At the HSE06+D3(BJ)//r2SCAN+rVV10 level, an isolated Re adatom on single-layer MoSe₂ (adsorption only, no surface reaction) (remark: the same calculation in r2SCAN+rVV10 missed its lab check; rests on an intact structure that is metastable against reacting with the surface) shows an energy released on adsorbing a free atom from vacuum (positive if exothermic) of 1.24 eV. At the r2SCAN+rVV10 level, a single Ta adatom on the bare wurtzite ZnO(101̄0) surface (surface reaction allowed) (remark: this method missed its lab check; may include a change of the surface itself; it reacts with the surface, and a lower structure may well be missing) shows an energy released on adsorbing a free atom from vacuum (positive if exothermic) of 8.66 eV. According to rev-vdW-DF2, a single Co adatom on α-cristobalite SiO2(101) with 4.9 Cl per nm² (unreacted with the surface) (remark: the same calculation in r2SCAN+rVV10 missed its lab check; an atom lies within the surface; rests on an intact structure that is metastable against reacting with the surface) has an energy released on adsorbing a free atom from vacuum (positive if exothermic) of 1.03 eV. According to r2SCAN+rVV10, an isolated Mg adatom on O-covered Mo(110) (0.5 ML O in threefold hollows, 2×1 structure) (surface reaction allowed) (remark: this method missed its lab check; it reacts with the surface, and a lower structure may well be missing) has an energy released on adsorbing a free atom from vacuum (positive if exothermic) of 2.20 eV. At the r2SCAN+rVV10 level, a single Au adatom on bare rutile TiO2(110) (unreacted with the surface) (remark: this method missed its lab check; depends on the slab's thickness) shows an energy released on adsorbing a free atom from vacuum (positive if exothermic) of 1.04 eV. At the HSE06+D3(BJ)//r2SCAN+rVV10 level, a single Zn adatom on monolayer MoS2 (unreacted with the surface) (remark: the same calculation in r2SCAN+rVV10 missed its lab check) shows an energy released on adsorbing a free atom from vacuum (positive if exothermic) of 0.42 eV. According to r2SCAN+rVV10, a single Sb adatom on Si(100)-(2×1), with one H on each dimer atom (unreacted with the surface) (remark: this method missed its lab check; rests on an intact structure that is metastable against reacting with the surface) has an energy released on adsorbing a free atom from vacuum (positive if exothermic) of 0.22 eV. At the rev-vdW-DF2 level, a single Au adatom on bare InP(110) (unreacted with the surface) (remark: the same calculation in r2SCAN+rVV10 missed its lab check) shows an energy released on adsorbing a free atom from vacuum (positive if exothermic) of 2.37 eV.